Simulation summary

At the PBE level, OsPSb (space group No. 31) (at the lattice parameters of OsPAs) shows an average nearest-neighbour interatomic distance of 2.323 Å and an average nearest-neighbor distance at the 4-coordinate Sb site of 2.551 Å.

At the PBEsol level, Al2PSb (space group No. 166) (remark: without LO-TO splitting) shows a highest Γ-point phonon frequency of 309 cm⁻¹.

According to PET-MAD-S 1.6 (machine-learned potential), NbRh (space group P4/mmm) has an E_form of -0.45 eV per atom.

According to PET-OMat-S (machine-learned potential), CeO2 (space group No. 136) has a ΔE vs. fluorite phase of 125.2 meV atom⁻¹.

At the SCAN level, InAlPAs (space group No. 25) shows an atomic volume of 24.0 Å3/atom.

At the LDA level, SnPb2SeTe2 (space group No. 164) shows an E_form of -0.40 eV per atom.

According to PBEsol, Y2PBrCl2 (space group Pmmm) has an atomic volume of 26.9 Å3/atom.

According to r2SCAN, 2H-AlP has a bulk modulus K of 90 GPa. As measured, AlP (F-43m) has a bulk modulus of 95 GPa.

At the PET-OMat-S (machine-learned potential) level, SnGeO4 (space group No. 65) (biaxially strained by -2% in the (001) plane) shows an atomic volume of 10.9 Å3/atom.

According to AM05, CuNb (space group No. 63) has an average DOS within approximately ±0.2 eV of the Fermi level of 0.788 states/eV per atom.

According to PBEsol, FeCoPtNi (space group No. 47) (uniaxial [010] strain of +1%) has an average DOS within approximately ±0.2 eV of the Fermi level of 0.715 states/eV per atom, a spin polarisation in the vicinity of the Fermi level of -41.70 %, a maximum local spin moment of 2.848 μ_B, an E_strained − E_unstrained of 0.631 meV atom⁻¹ and a σ (uniaxial, tension positive) of 1.807 GPa.

According to r2SCAN, Zr10CrSb5 (space group No. 97) (uniaxial [110] strain of +2%) has a theoretical bandgap energy of 0.00 eV.

According to PBE, Sn3Se2Te (space group No. 164) (remark: doubtful) has an isotropic shear modulus μ (Hill approximation) of 28.90 GPa, a modulus of elasticity (Hill average) of 71.86 GPa, a C11 of 83.54 GPa, a C12 of 23.17 GPa, a C13 of 34.22 GPa and a C33 of 69.45 GPa.

At the PBEsol level, HfZrSi2 (space group No. 25) shows a mass per unit volume of 7.660 g/cm^3, an average nearest-neighbour interatomic distance of 2.613 Å, a unit-cell edge length a of 3.758 Å, a b of 14.91 Å, a cell parameter along the c axis of 5.043 Å and an average first-shell bond length around the Zr site of 2.922 Å.

At the PBEsol+D3(BJ) level, 3C-SiC (space group F-43m) (at 4 GPa) shows a static dielectric constant ε_0 of 10.2. When SiC (3C, F-43m) at ambient pressure is measured, the static permittivity is 9.6 (298 K).

At the LDA level, Ge4SSeTe2 (space group No. 8) shows an atomic volume of 22.8 Å3/atom.